Computed values

In2STe (R-3m) by PBEsol → density 6.375 g/cm³, mean distance to the nearest neighbour 2.890 Å, lattice constant a 4.183 Å, lattice constant c 20.08 Å, mean distance from the In site to its 6 nearest neighbours 2.942 Å
TiSnS4 (P2/m) by r²SCAN+rVV10 → density 3.807 g/cm³, mean distance to the nearest neighbour 2.472 Å, lattice constant a 5.827 Å, lattice constant b 3.535 Å, lattice constant c 6.243 Å, β of the conventional cell 91.09 °
AlGaO3 (Cm) by PBE → density 4.658 g/cm³, mean distance to the nearest neighbour 1.843 Å, lattice constant a 12.19 Å, lattice constant b 3.011 Å, lattice constant c 5.793 Å, β of the conventional cell 103.9 °
H2O3S (P1) by r²SCAN+D3(BJ) → density 2.186 g/cm³, mean distance to the nearest neighbour 1.160 Å, lattice constant a 4.645 Å, lattice constant b 4.901 Å, lattice constant c 5.610 Å, mean distance from the S site to its 3 nearest neighbours 1.557 Å
PTa (P63/mmc) by PBE → density 11.08 g/cm³, mean distance to the nearest neighbour 2.543 Å, lattice constant a 3.299 Å, lattice constant c 6.738 Å, mean distance from the P site to its 6 nearest neighbours 2.543 Å [expt.: PTa (I41md): density = 11.143 g/cm³ (X-ray)]
NiRu (Pm-3m) by PBEsol → density 11.13 g/cm³, mean distance to the nearest neighbour 2.492 Å, lattice constant a 2.878 Å, mean distance from the Ru site to its 8 nearest neighbours 2.492 Å
Cd4S3Se (Pm) by PBEsol → density 5.059 g/cm³, mean distance to the nearest neighbour 2.537 Å, lattice constant a 6.798 Å, lattice constant b 4.174 Å, lattice constant c 7.229 Å, β of the conventional cell 90.03 °
HfS5Se5Sn3Ti (P3m1) by PBE+D3(BJ) → density 5.490 g/cm³, mean distance to the nearest neighbour 2.600 Å, lattice constant a 3.681 Å, lattice constant c 29.32 Å, mean distance from the Ti site to its 6 nearest neighbours 2.487 Å
YScO3 (P63/mmc) by PBE → density 4.399 g/cm³, mean distance to the nearest neighbour 2.116 Å, lattice constant a 3.579 Å, lattice constant c 12.38 Å, mean distance from the Sc site to its 5 nearest neighbours 2.069 Å [expt.: YScO3 (perovskite, Pnma): density = 4.931 g/cm³ (from unit-cell volume)]
Hf4N3 (I4/mmm) by PBEsol → density 13.87 g/cm³, mean distance to the nearest neighbour 2.205 Å, lattice constant a 4.480 Å, lattice constant c 9.020 Å, mean distance from the Hf site to its first shell of neighbours 2.235 Å
AlGa2InO6 (P-3m1) by PBEsol → density 5.866 g/cm³, mean distance to the nearest neighbour 1.961 Å, lattice constant a 3.212 Å, lattice constant c 11.95 Å, mean distance from the Al site to its 6 nearest neighbours 2.053 Å
FeNi (Pm-3m) by PBEsol → density 8.623 g/cm³, mean distance to the nearest neighbour 2.429 Å, lattice constant a 2.804 Å, mean distance from the Fe site to its 8 nearest neighbours 2.429 Å [expt.: FeNi (tetrataenite, P4/mmm): density = 8.28 g/cm³]
AsBiGa2 (P-4m2) by PBE → density 6.170 g/cm³, mean distance to the nearest neighbour 2.603 Å, lattice constant a 4.307 Å, lattice constant c 6.142 Å, mean distance from the Bi site to its 4 nearest neighbours 2.737 Å
CoPtAl5 (Cm) by PBEsol → density 6.485 g/cm³, mean distance to the nearest neighbour 2.529 Å, lattice constant a 8.800 Å, lattice constant b 2.801 Å, lattice constant c 8.093 Å, β of the conventional cell 93.16 °
KTaO3 (Pm-3m) by PBEsol → density 7.006 g/cm³, mean distance to the nearest neighbour 2.160 Å, lattice constant a 3.990 Å, mean distance from the K site to its 4 nearest neighbours 2.821 Å [expt.: density = 7.022 g/cm³ (cubic perovskite, calculated from crystal structure), a = 3.989 Å (single crystal)]
Si3Sn (P21/m) by r2SCAN → density 3.619 g/cm³, mean distance to the nearest neighbour 2.419 Å, lattice constant a 7.044 Å, lattice constant b 3.984 Å, lattice constant c 13.28 Å, β of the conventional cell 90.54 °